According to r2SCAN meta-GGA, Ir₅La₂Ge₃ in No. 72 has a mean Bader basin volume (La) of 20.0 Å³, a mean Bader basin volume (Ir) of 20.9 Å³ and a mean Bader basin volume (Ge) of 14.4 Å³.

According to r2SCAN meta-GGA, Ga₂IrMg₆ in No. 189 has a mean Bader basin volume (Mg) of 7.1 Å³, a mean Bader basin volume (Ir) of 46.2 Å³ and a mean Bader basin volume (Ga) of 39.9 Å³.

At the r2SCAN meta-GGA level, La₂BaO₄ in No. 63 shows a mean Bader basin volume (Ba) of 24.2 Å³, a mean Bader basin volume (La) of 19.2 Å³ and a mean Bader basin volume (O) of 16.6 Å³.

At the r2SCAN meta-GGA level, AlMn₅Ta₄ in No. 123 shows a mean Bader basin volume (Ta) of 15.1 Å³, a mean Bader basin volume (Mn) of 14.3 Å³ and a mean Bader basin volume (Al) of 13.1 Å³.

According to r2SCAN meta-GGA, Ga₂AuPdCa in No. 119 has a mean Bader basin volume (Ca) of 14.4 Å³, a mean Bader basin volume (Pd) of 22.4 Å³, a mean Bader basin volume (Au) of 25.5 Å³ and a mean Bader basin volume (Ga) of 17.9 Å³.

According to r2SCAN+rVV10, C₇H₃NO₄Pb in No. 14 has a mean Bader basin volume (Pb) of 24.7 Å³, a mean Bader basin volume (C) of 8.3 Å³, a mean Bader basin volume (O) of 16.4 Å³, a mean Bader basin volume (N) of 12.7 Å³ and a mean Bader basin volume (H) of 5.6 Å³.

According to r2SCAN meta-GGA, MnTl₃Sb₂S₆ in No. 2 has a mean Bader basin volume (Tl) of 29.3 Å³, a mean Bader basin volume (Mn) of 10.9 Å³, a mean Bader basin volume (Sb) of 21.9 Å³ and a mean Bader basin volume (S) of 26.4 Å³.

According to r2SCAN meta-GGA, Sn₆Zn₃La₂ in No. 63 has a mean Bader basin volume (La) of 24.0 Å³, a mean Bader basin volume (Zn) of 18.0 Å³ and a mean Bader basin volume (Sn) of 29.0 Å³.

At the r2SCAN+U level, SnV₂P₄O₁₄ in No. 1 shows a mean Bader basin volume (Sn) of 22.1 Å³, a mean Bader basin volume (V) of 7.9 Å³, a mean Bader basin volume (P) of 2.8 Å³ and a mean Bader basin volume (O) of 15.2 Å³.

According to r2SCAN+U+rVV10, Ca3VCl8 in R-3m has a mean Bader basin volume (Ca) of 13.1 Å³, a mean Bader basin volume (V) of 11.9 Å³ and a mean Bader basin volume (Cl) of 32.2 Å³.

At the r2SCAN meta-GGA level, CdHf in No. 129 shows a mean Bader basin volume (Hf) of 19.7 Å³ and a mean Bader basin volume (Cd) of 22.6 Å³.

According to r2SCAN+U+rVV10, Cr2XeF10 in P-1 has a mean Bader basin volume (Cr) of 6.5 Å³, a mean Bader basin volume (Xe) of 30.7 Å³ and a mean Bader basin volume (F) of 14.2 Å³.

According to r2SCAN+U+rVV10, CoZnI₄ in No. 88 has a mean Bader basin volume (Zn) of 15.6 Å³, a mean Bader basin volume (Co) of 15.4 Å³ and a mean Bader basin volume (I) of 45.8 Å³.

At the r2SCAN meta-GGA level, SiO2 in Imma shows a mean Bader basin volume (Si) of 2.7 Å³ and a mean Bader basin volume (O) of 18.5 Å³.

At the r2SCAN+rVV10 level, Rb2HfSe3 in Cmcm shows a mean Bader basin volume (Rb) of 29.9 Å³, a mean Bader basin volume (Hf) of 14.8 Å³ and a mean Bader basin volume (Se) of 42.2 Å³.

According to r2SCAN meta-GGA, SnZn₂Sr₂ in No. 12 has a mean Bader basin volume (Sr) of 22.2 Å³, a mean Bader basin volume (Zn) of 29.9 Å³ and a mean Bader basin volume (Sn) of 37.8 Å³.

At the r2SCAN meta-GGA level, Ir₉MnCr₂ in No. 2 shows a mean Bader basin volume (Cr) of 9.3 Å³, a mean Bader basin volume (Mn) of 9.4 Å³ and a mean Bader basin volume (Ir) of 15.4 Å³.

According to r2SCAN meta-GGA, KSb2O4(PO4) in C2/c has a mean Bader basin volume (K) of 21.2 Å³, a mean Bader basin volume (Sb) of 8.9 Å³, a mean Bader basin volume (P) of 2.7 Å³ and a mean Bader basin volume (O) of 15.2 Å³.

According to r2SCAN+rVV10, ordered Na₁.₅Li₀.₅USe₃ in No. 12 has a mean Bader basin volume (Na) of 9.5 Å³, a mean Bader basin volume (Li) of 4.3 Å³, a mean Bader basin volume (U) of 20.6 Å³ and a mean Bader basin volume (Se) of 37.7 Å³.

At the r2SCAN+rVV10 level, MgHgSe2 in Cm shows a mean Bader basin volume (Mg) of 6.8 Å³, a mean Bader basin volume (Hg) of 26.9 Å³ and a mean Bader basin volume (Se) of 38.0 Å³.

At the r2SCAN meta-GGA level, SnCoLa₃ in No. 2 shows a mean Bader basin volume (La) of 28.8 Å³, a mean Bader basin volume (Co) of 19.4 Å³ and a mean Bader basin volume (Sn) of 39.0 Å³.

At the r2SCAN meta-GGA level, Sn₄RhCoCa₂ in No. 38 shows a mean Bader basin volume (Ca) of 14.1 Å³, a mean Bader basin volume (Co) of 17.4 Å³, a mean Bader basin volume (Rh) of 23.0 Å³ and a mean Bader basin volume (Sn) of 26.4 Å³.

At the r2SCAN meta-GGA level, SrMnZrN3 in P21/m shows a mean Bader basin volume (Sr) of 18.3 Å³, a mean Bader basin volume (Mn) of 9.9 Å³, a mean Bader basin volume (Zr) of 11.6 Å³ and a mean Bader basin volume (N) of 17.0 Å³.

According to r2SCAN meta-GGA, ZrTi5Co6 in Cmmm has a mean Bader basin volume (Zr) of 13.3 Å³, a mean Bader basin volume (Ti) of 10.1 Å³ and a mean Bader basin volume (Co) of 17.1 Å³.